Within r2SCAN, TaNb2Mn9 (R-3m) is found to have a calculated band gap E_g of 0.00 eV.

Pd12GaBi3 (P4/mmm) was studied in r2SCAN, where its palladium 4d density of states at the Fermi energy per eV per palladium atom equals 0.35, its gallium 4s density of states at the Fermi energy per eV per gallium atom equals 0.049, its gallium 4p density of states at the Fermi energy per eV per gallium atom equals 0.17, its bismuth 6s density of states at the Fermi energy per eV per bismuth atom equals 0.044 and its bismuth 6p density of states at the Fermi energy per eV per bismuth atom equals 0.71.

Within r2SCAN, TlCuSn2S4 (Cmcm) is found to have a resistivity–mean free path product along the worst axis of 643 ×10⁻¹⁶ Ω m².

Y2CoZn (P4/mmm) was studied in r2SCAN, where its 4d orbital population per Y atom (occupied states) equals 2.4, its occupied Y 4d band center relative to the Fermi level equals -1.69 eV, its 3d orbital population per Co atom (occupied states) equals 7.8, its occupied Co 3d band center relative to the Fermi level equals -1.86 eV, its 3d orbital population per Zn atom (occupied states) equals 9.9 and its occupied Zn 3d band center relative to the Fermi level equals -7.13 eV.

Within r2SCAN, Y6Al2C (Fm-3m) is found to have a d_NN(Y–C) of 2.39 Å and a d_NN(Y–Al) of 3.43 Å.

Within r2SCAN, Sc2Co (C2/m) is found to have a resistivity–mean free path product along the worst axis of 39.4 ×10⁻¹⁶ Ω m².

RhPdCu (P4/nmm) was studied in r2SCAN, where its ⟨V_Bader⟩(Rh) equals 14.3 Å3, its ⟨V_Bader⟩(Pd) equals 15.1 Å3 and its ⟨V_Bader⟩(Cu) equals 10.9 Å3.

Within r2SCAN, Y3ScRh8 (R3m) is found to have an interband ε_2 at 0.5 eV of 86, an interband ε_2 at 0.75 eV of 70, an interband ε_2 at 1 eV of 61, an interband ε_2 at 1.25 eV of 48, an interband ε_2 at 1.5 eV of 49 and an interband ε_2 at 2 eV of 29.